Calculated properties

optB88-vdW//r2SCAN+rVV10 predicts that the reaction Hf(NO3)4 → Hf(NO3)3* + NO3* at a full inhibitor layer of acetic acid (bound by AcOH + OH* → C2H3O2* + H2O; 6.7 per nm²) on amorphous HfO2 with 6.7 OH per 100 Å² of surface (in-plane cell area 1.19 nm²) (remark: not checked against measurements; a surface atom is drawn up, over an unknown barrier; one patch of a glass that a learned potential made) has a reaction energy from the separated reactants to the adsorbed products of 0.31 eV.
rev-vdW-DF2//r2SCAN+rVV10 predicts that the reaction [C4H9S]* + AlH3(NMe3) → H* + [C4H9S]AlH2(NMe3) (AlH3(NMe3) = trihydrido(trimethylamine)aluminium) at a full inhibitor layer of butanethiol (bound by BuSH → C4H9S* + ½ H2; 5.6 per nm²) on bare (100) face of TiN (in-plane cell area 1.78 nm²) (remark: not checked against measurements; other bonds change too; the reference layer relaxed to a lower form) has a reaction energy from the separated reactants to the adsorbed products of 1.09 eV and an overall energy change of reaction from isolated reactants to isolated products of 0.83 eV.